Computed values

| compound | system | theory | remark | result |
|---|---|---|---|---|
| SrTiO3 crystallized in a perovskite lattice | (001) film coherently strained to CaRuO3, space group I4cm | r2SCAN+rVV10 | not checked against measurements | ECN of Ti 5.7; maximum Ti displacement from the ideal position 0.11 Å; maximum O displacement from the ideal position 0.23 Å |
| layered Ruddlesden-Popper perovskite Sr2TiO4 | (001) film coherently strained to SrRuO3, space group I4/mmm | r2SCAN+rVV10 | not checked against measurements | ECN of Ti 6; maximum Ti displacement from the ideal position 0.00 Å; maximum O displacement from the ideal position 0.04 Å |
| rutile TiO2 with 2 Al for Ti and 1 O vacancy in 8 formula units | lowest arrangement found, (100) film at 0% biaxial strain, space group Cm | r2SCAN+rVV10 | not checked against measurements | ECN of Ti 5.4; maximum Ti displacement from the ideal position 0.44 Å; maximum O displacement from the ideal position 0.28 Å |
| layered Ruddlesden-Popper perovskite Sr5Ti4O13 | (001) film clamped to the lattice of SrMoO3, space group Cmc21 | r2SCAN+rVV10 | not checked against measurements | ECN of Ti 5.7; maximum Ti displacement from the ideal position 0.13 Å; maximum O displacement from the ideal position 0.09 Å |
| ZrO2:Ti (Pca2₁, Ti on 6.25% of cation sites) | (111) film, -1% biaxial strain, one Zr30Ti2O64 SQS | r2SCAN+rVV10 | - | effective coordination number (ECN) of Ti 6.0; mean bond distance of Ti to its bonded neighbours 2.018 Å; effective coordination number (ECN) of Zr 6.8; mean bond distance of Zr to its bonded neighbours 2.137 Å; effective coordination number (ECN) of O 3.4; mean bond distance of O to its bonded neighbours 2.126 Å |
| non-polar orthorhombic (Pbcn) Hf0.5Zr0.5O2 with Ti on 25% of the cation sites | stress-free, one quasi-random Hf12Zr12Ti8O64 cell | r2SCAN+rVV10 | - | effective coordination number (ECN) of Ti 5.5; mean bond distance of Ti to its bonded neighbours 1.958 Å; effective coordination number (ECN) of Hf 5.8; mean bond distance of Hf to its bonded neighbours 2.073 Å; effective coordination number (ECN) of Zr 5.7; mean bond distance of Zr to its bonded neighbours 2.087 Å |
| polar orthorhombic (Pca21) ZrO2 with Ti on 12.5% of the cation sites | (111) film at 0% biaxial strain, one quasi-random Zr28Ti4O64 cell | r2SCAN+rVV10 | - | effective coordination number (ECN) of Ti 5.8; mean bond distance of Ti to its bonded neighbours 2.003 Å; effective coordination number (ECN) of Zr 6.7; mean bond distance of Zr to its bonded neighbours 2.139 Å; effective coordination number (ECN) of O 3.3; mean bond distance of O to its bonded neighbours 2.117 Å |
| BaTiO3 crystallized in a perovskite lattice | space group R3m, zero stress | r2SCAN+rVV10 | not checked against measurements | ECN of Ti 5.1; maximum Ti displacement from the ideal position 0.19 Å; maximum O displacement from the ideal position 0.03 Å |
| anatase TiO2 with 1 Sr for Ti and 2 Ta for Ti in 16 formula units | lowest arrangement found, stress-free, space group C2 | r2SCAN+rVV10 | not checked against measurements | ECN of Ti 5.6; maximum Ti displacement from the ideal position 0.25 Å; average Sr–ligand bond length 2.377 Å; shortest bond distance involving strontium 2.340 Å; ECN of Sr 6; maximum Sr displacement from the ideal position 0.16 Å |
| rutile TiO2 supercell (8 formula units) with 1 B substituting for Ti and 1 F for O | lowest-energy configuration found, zero stress, space group P1 | r2SCAN+rVV10 | not checked against measurements | ECN of Ti 5.6; maximum Ti displacement from the ideal position 0.17 Å; maximum O displacement from the ideal position 0.28 Å; maximum F displacement from the ideal position 0.14 Å |
| tetragonal (P42/nmc) Hf0.5Zr0.5O2 with Ti on 6.25% of the cation sites | clamped to the polar phase's (111) plane at -3% biaxial strain, in its own lowest orientation, one quasi-random Hf15Zr15Ti2O64 cell | r2SCAN+rVV10 | the tetragonal cell is distorted, and is tetragonal only on average | effective coordination number (ECN) of Ti 4.9; mean bond distance of Ti to its bonded neighbours 1.967 Å; effective coordination number (ECN) of Hf 6.4; mean bond distance of Hf to its bonded neighbours 2.119 Å; effective coordination number (ECN) of Zr 6.4; mean bond distance of Zr to its bonded neighbours 2.133 Å |
| SrTiO3 crystallized in a perovskite lattice | (110)-oriented film under 0% biaxial strain, space group R3c | r2SCAN+rVV10 | not checked against measurements; its symmetry isn't settled | ECN of Ti 5.9; maximum Ti displacement from the ideal position 0.06 Å; maximum O displacement from the ideal position 0.11 Å |
| (001)-oriented TiO2/SnO2 superlattice in the rutile structure | 1 and 1 cation planes in turn, stress-free, space group Cmm2 | r2SCAN+rVV10 | not checked against measurements | ECN of Ti 5.7; maximum Ti displacement from the ideal position 0.11 Å; maximum O displacement from the ideal position 0.06 Å |
| titanium-doped tetragonal-phase HfO2 (P42/nmc), doping level 6.25% of cation sites | unstressed, disorder represented by a single Hf30Ti2O64 quasirandom cell | r2SCAN+rVV10 | - | effective coordination number (ECN) of Ti 4.3; mean bond distance of Ti to its bonded neighbours 1.883 Å; effective coordination number (ECN) of Hf 6.5; mean bond distance of Hf to its bonded neighbours 2.128 Å; effective coordination number (ECN) of O 3.1; mean bond distance of O to its bonded neighbours 2.110 Å |
| Al-substituted rutile TiO2 (8-f.u. supercell, 2 Al_Ti, 1 oxygen vacancy) | lowest arrangement found, (101) film strained 50% of the way to the lattice of IrO2, space group P1 | r2SCAN+rVV10 | not checked against measurements | ECN of Ti 5.4; maximum Ti displacement from the ideal position 0.44 Å; maximum O displacement from the ideal position 0.28 Å |
| layered Ruddlesden-Popper perovskite Sr3Ti2O7 | (001) film at -3% biaxial strain, space group Ccce | r2SCAN+rVV10 | not checked against measurements | ECN of Ti 5.9; maximum Ti displacement from the ideal position 0.03 Å; maximum O displacement from the ideal position 0.23 Å |